{"formula": "Hf3TiO2N4", "sg": "Ibca", "xc": "r2SCAN", "crystal density [g/cm³]": 9.21, "energy above the convex hull of competing phases [meV per atom]": 83, "cohesive energy of the solid [eV per atom]": 7.21}
{"formula": "CuGe3Se4", "sg": "R-3m", "xc": "r²SCAN+rVV10", "crystal density [g/cm³]": 5.31, "energy above the convex hull of competing phases [meV per atom]": 86, "cohesive energy of the solid [eV per atom]": 3.57, "density of states at the Fermi level [per eV per atom]": 0.13}
{"formula": "Cu5As2", "sg": "R-3m", "experiment": "Cu5As2 (koutekite): density = 8.48 g/cm³ (directly measured)", "xc": "PBEsol", "crystal density [g/cm³]": 7.93, "energy above the convex hull of competing phases [meV per atom]": 78, "density of states at the Fermi level [per eV per atom]": 0.43}
{"formula": "AgBiO2", "sg": "C2/c, no. 15", "xc": "r2SCAN", "crystal density [g/cm³]": 7.95, "energy above the convex hull of competing phases [meV per atom]": 74, "cohesive energy of the solid [eV per atom]": 3.50}